{"formula": "WZ gallium monoarsenide", "case": "(10-10) surface plane, slab thickness = 3.5 Å", "xc": "PBEsol", "average nearest-neighbor distance ⟨d_NN⟩ [Å]": 2.424, "distance between the top and bottom atomic planes of the slab [Å]": 1.839, "minimum nearest-neighbour distance [Å]": 2.424}
{"formula": "IrMoO5", "sg": "Amm2", "case": "(110) surface plane, slab thickness = 4.1 Å", "xc": "PBEsol", "average nearest-neighbor distance ⟨d_NN⟩ [Å]": 1.819, "distance between the top and bottom atomic planes of the slab [Å]": 4.804, "minimum nearest-neighbour distance [Å]": 1.675}